Simulation summary

Within PBEsol, Li2MgH4 (I4/mmm) is found to have a lowest Γ-point phonon frequency excluding acoustic modes (imaginary reported as negative) of -315.1 cm^-1, a mean high-frequency relative permittivity of 3.846, a n∞ (orientational average) of 1.961 and an optical anisotropy Δn (ne − no) of -0.133.
Within PBEsol, ZrGaAl2 (I4/mmm) is found to have a lowest Γ-point phonon frequency excluding acoustic modes (imaginary reported as negative) of 79.28 cm^-1, a phonon-limited in-plane resistivity ρab at room temperature of 11.28 μΩ-cm, a phonon resistivity ρph parallel to c at room temperature of 12.63 μΩ-cm, a total EPC strength λ of 0.231 and a mean free path of electrons at room temperature of 13.96 nm.
Within r2SCAN, BaYSe2F (P4/mmm) (-2% biaxial strain in the (001) plane) is found to have a lowest Γ-point phonon frequency excluding acoustic modes (imaginary reported as negative) of 45.89 cm^-1, a mean high-frequency relative permittivity of 5.100, a n∞ (orientational average) of 2.258 and an optical anisotropy Δn (ne − no) of -0.322.
TiTa2Al4 (I4/mmm) was studied in HSE06, where its lowest Γ-point phonon frequency excluding acoustic modes (imaginary reported as negative) equals 114.5 cm^-1.